Calculated properties

crystal  space group  functional  shear modulus [GPa]  Young's modulus [GPa]
SrNi2Ir3  P6/mmm, no. 191  r2SCAN  87  226
RbAuPb2  Cmcm  r2SCAN  11  29
Hf3PtC  Cmcm, no. 63  r2SCAN  94  240
CaCd3Se4  I-42m  r2SCAN+rVV10  10  27
Gd2Mo4O15  P21/c  r2SCAN+U  25  64
ZnMn2Se4  Fd-3m  r2SCAN  19  53
Ni2Ga2Si  P-3m1, no. 164  r2SCAN  82  210
Na6Tl3In  P2_1/m, no. 11  r2SCAN  8  21
YTaN2  Pnma  r2SCAN  154  378
SiTeS  P2_1/c, no. 14  r2SCAN+D4  11  26
Hf2AlC MAX phase  P63/mmc  r2SCAN  114  271
La2Rh5Cu5  Pmmm  r2SCAN  60  159
aluminum monoselenide  R3m, no. 160  r2SCAN+rVV10  19  47
Sc3GaC  Pm-3m  r2SCAN+rVV10  95  222
BaZnBe2O4  P-62c  r2SCAN  70  179
mercury sulfide  P6_3mc, no. 186  r2SCAN  15  40
Zn2Sn2Sb3P  C2, no. 5  r2SCAN+rVV10  30  77
LiAlAs2O7  C2, no. 5  r2SCAN+rVV10  52  137
α-CaAlF5  C2/c  r2SCAN  40  105
YGe2  Cmcm, no. 63  r2SCAN  50  124
LaAuAl  Pnma, no. 62  r2SCAN  23  61
Tm3GaN  Pm-3m, no. 221  r2SCAN  80  191
Zr3VFe8  R3m, no. 160  r2SCAN  79  199
AsHS2  Pna21  r2SCAN  4  11